Computed values

[r²SCAN] magnetite (triiron tetraoxide): magnetic moment at the O site = 0.07 μ_B